- BeCd2ZnTe4 (#160): DFT-PBEsol hole conductivity effective mass (directional harmonic mean) 0.220 m_e, G_Hill 18.78 GPa, E_VRH 49.60 GPa, elastic stiffness coefficient c11 70.68 GPa, elastic stiffness coefficient c12 30.96 GPa
- ordered ZnS0.4Te0.6 (#119): DFT-PBEsol elastic stiffness coefficient c13 47.71 GPa, elastic stiffness coefficient c33 77.73 GPa, elastic stiffness coefficient c44 35.20 GPa, ν_VRH 0.304, isotropic aggregate V_P 4.231 km s⁻¹, polycrystalline shear wave velocity 2.246 km s⁻¹